crystal & symmetry & system & theory & remark & result \\
\hline
the reaction Rh(acac)3* → Rh(CH3C(O)CHC(CH2)O)(acac)2* + H* on Rh(111) precovered with 3.8 NH per nm² & - & 1.57 nm² cell, acac: acetylacetonate & r2SCAN+rVV10//rev-vdW-DF2 & the same calculation in rev-vdW-DF2 missed its lab check on clean surfaces' barriers; the slab's lower magnetic state isn't used & activation energy from the adsorbed reactant 0.50 eV; coverage-induced shift of the transition-state energy from its clean-surface value, both relative to the gas phase 1.16 eV \\
gaseous CoO(OH) & - & name: hydroxooxocobalt & r2SCAN-D4//ωB97X-D3(BJ) & not checked against measurements; a ground state's spin is unsure & adiabatic ionisation energy 10.29 eV \\
bare RuAl (110) substrate & - & surface Ru atom (bonded to 6 Al and 4 Ru, and to O of the adsorbate; level with the adsorbate-free surface's top heavy atom; one of 4 alike) beside reacted O2 (split into 2 × O (on Al and Ru)), 1.00 nm⁻² coverage & r2SCAN+rVV10 & other products may be lower & length of the shortest ruthenium–aluminum bond 2.53 angstrom; maximum Ru–Al bond length 2.61 angstrom; shortest Ru–Ru bond 2.92 angstrom; longest Ru–Ru bond length 3.07 angstrom; Ru–O(ads) bond length 2.37 angstrom \\
β-AlLi & - & r2SCAN lattice parameters and atomic positions & HSE06 + Boltzmann transport with a constant mean free path & not checked against measurements & [ρ(B) − ρ(0)]/ρ(0) (orbital, B ⊥ J, mean of three axes, Bλ = 100 T nm) 5.0 %; [ρ(B) − ρ(0)]/ρ(0) (orbital, B ⊥ J, mean of three axes, Bλ = 1000 T nm) 160 %; orbital magnetoresistance with field parallel to current (average of three axes, B times mean free path = 100 T nm) 2.4 %; orbital magnetoresistance with field parallel to current (average of three axes, B times mean free path = 1000 T nm) 48 % \\
bare Ru(0001) versus amorphous SiO2 with 4.1 OH per nm² & - & initial uptake of bis(cyclopentadienyl)ruthenium after the inhibitor (dimethylamino)trimethylsilane (100 Pa; a full layer wherever it stays), precursor at 10 Pa & transition-state theory on r2SCAN+rVV10 (no better than guessing on published processes) & this method missed its lab check on sticking probabilities; first steps on ideal surfaces, not a film's selectivity; one patch of a glass that a learned potential made; the slab has a lower form; this approach missed its lab check on selectivity; uptake on Ru(0001) may be too high; uptake on SiO2 may be too high & base-10 logarithm of the uptake rate on Ru(0001) relative to SiO$_{2}$ at 150 °C 45.0; base-10 logarithm of the uptake rate on Ru(0001) relative to SiO$_{2}$ at 250 °C 37.3 \\
alpha-GeTe & R3m & O on Te's site, in the growth that favours it most, with chemical potentials relative to the elements of -2.85 eV for O and -0.08 eV for Te & r2SCAN+rVV10 with HSE06 band edges & not checked against measurements & formation energy in the 0 charge state with the Fermi level at the valence band maximum 1.75 eV; formation energy in the -1 charge state with the Fermi level at the valence band maximum 2.50 eV; formation energy ΔE$_{f}$ with the Fermi level at the center of the bandgap 1.75 eV \\
the gas-phase dissociative ionization e⁻ + ZnH(NMe2) → Zn(NMe2)⁺ + H + 2 e⁻ & - & - & r2SCAN-D4//ωB97X-D3(BJ) & not checked against measurements & thermodynamic threshold (T = 0 K) 10.56 eV \\
amorphous InGaZnO$_{4}$ (a-InGaZnO$_{4}$) & - & O atom (bonded to 3 In and 1 Zn at 2.06 to 2.20 Å), quenched structure 3, no defects & r2SCAN with semicore states & such values missed their lab check; a learned potential made the glass & oxygen-17 quadrupolar coupling C_Q 1.97 MHz \\
bare anatase TiO2(101) & - & etch step (*Cl)2(*O)(*OH)TiCl2 → the surface without it + TiCl4(g) (TiCl4 leaving; once the site has reacted with 4 HCl), 1.16 nm² cell & r2SCAN+rVV10 & not checked against measurements & ΔE$_{rxn}$ (to separated products) 1.82 eV; reaction energy excluding product desorption 1.16 eV; product desorption energy 0.67 eV \\
aqueous conversion of [Cd(C2O4)(H2O)4] (octahedral, singlet, ligand bound by 2 carboxyl O) to [Cd(C2O4)(H2O)5] (pentagonal bipyramidal, singlet, ligand bound by 2 carboxyl O) & - & balanced by liquid water; ligand, in any protonation state: oxalate & LC-ωPBE-D3(BJ)/SMD//B3LYP-D4 with no outer waters & not checked against measurements & ΔG⦵ at 25 °C 10.5 kJ mol⁻¹ \\
gas-phase negative ion formation via e⁻ + SiClBr → SiCl + Br⁻ & - & - & PBE0-D3(BJ)//ωB97X-D3(BJ) & not checked against measurements & thermodynamic threshold (T = 0 K) 0.47 eV \\
electron-impact ion-pair formation of Cr⁺ and Cl⁻ from gas-phase CrCl & - & - & ωB97M-V//ωB97X-D3(BJ) & not checked against measurements & thermodynamic threshold (T = 0 K) 7.10 eV \\